Calculated properties

crystal	system	method	remark	result
α-cristobalite SiO2(101) with 4.9 single silanols per nm²	reaction O-Sc(C5H5)2* + H2O → O-Sc(C5H5)(OH)* + CpH (co-reactant's ligand exchange; following O-H* + ScCp3 → O-Sc(C5H5)2* + CpH; the grafted Sc is bonded to one O and one OH of the surface), 1.63 nm² cell	transition-state theory on HSE06-D3(BJ)//r2SCAN+rVV10	r2SCAN+rVV10 missed its lab check on barriers; the products lie above the transition state	log10 of the rate of crossing the barrier in s⁻¹ (from the gas at 1 Torr, per free site, 300 °C) 3.0; log10 of the rate of crossing the barrier in s⁻¹ (from the gas at 1 Torr, per free site, 400 °C) 2.8; log10 of the rate constant of crossing the barrier in s⁻¹ (from the adsorbed state, 100 °C) -0.6; log10 of the rate constant of crossing the barrier in s⁻¹ (from the adsorbed state, 200 °C) 2.0; log10 of the rate constant of crossing the barrier in s⁻¹ (from the adsorbed state, 300 °C) 3.7; log10 of the rate constant of crossing the barrier in s⁻¹ (from the adsorbed state, 400 °C) 4.9
clean Si(111)-2×2 adatom surface	reaction H2S(g) → SH* + H* (dissociative adsorption; SH goes to the Si adatom and H to the Si rest atom) at an adatom and the nearest rest atom (bare Si and bare Si), 1.54 nm² supercell	transition-state theory on HSE06-D3(BJ)//r2SCAN+rVV10	r2SCAN+rVV10 missed its lab check on barriers	log10 of the rate of crossing the barrier in s⁻¹ (from the gas at 1 Torr, per free site, 600 °C) 4.5; log10 of the rate of crossing the barrier in s⁻¹ (from the gas at 1 Torr, per free site, 800 °C) 4.1; log10 of the rate of crossing the barrier in s⁻¹ (from the gas at 1 Torr, per free site, 1000 °C) 3.9
Ge(100)-2×1 with each dimer capped by one OH and one H and all OH aligned along one side of the row	etch step (*Ge)2(*GeH)Ge(OH) + HF(g) → (*Ge)2GeF(OH) + *GeH2 (HF breaking the Ge-Ge dimer bond), at the Ge initially bonded to O at 1.80 Å and to Ge at 2.44, 2.45 and 2.51 Å, breaking its 2.51 Å bond, 1.28 nm² cell	transition-state theory on HSE06-D3(BJ)//r2SCAN+rVV10 with a ωB97M-V cluster correction	r2SCAN+rVV10 missed its lab check on barriers	log10 of the rate of crossing the barrier in s⁻¹ (from the gas at 1 Torr, per free site, 250 °C) -7.5; log10 of the rate of crossing the barrier in s⁻¹ (from the gas at 1 Torr, per free site, 600 °C) -3.1; log10 of the rate constant of crossing the barrier in s⁻¹ (from the adsorbed state, 25 °C) -16.7; log10 of the rate constant of crossing the barrier in s⁻¹ (from the adsorbed state, 250 °C) -3.7; log10 of the rate constant of crossing the barrier in s⁻¹ (from the adsorbed state, 600 °C) 3.3
β-Si3N4(0001) with NH2 at 6.0 × 10¹⁴ cm⁻² and NH at 6.0 × 10¹⁴ cm⁻²	reaction N-AlMeCl* + N2H4 → N-AlCl(NHNH2)* + CH4 (co-reactant's ligand exchange; following N-H* + AlMe2Cl → N-AlMeCl* + CH4; the grafted Al is bonded to one N and two NH2 of the surface), cell area 1.50 nm²	transition-state theory on RPBE//r2SCAN+rVV10	r2SCAN+rVV10 missed its lab check on barriers	log10 of the rate of crossing the barrier in s⁻¹ (from the gas at 1 Torr, per free site, 100 °C) -17.8; log10 of the rate of crossing the barrier in s⁻¹ (from the gas at 1 Torr, per free site, 200 °C) -13.8; log10 of the rate of crossing the barrier in s⁻¹ (from the gas at 1 Torr, per free site, 300 °C) -11.1; log10 of the rate of crossing the barrier in s⁻¹ (from the gas at 1 Torr, per free site, 400 °C) -9.2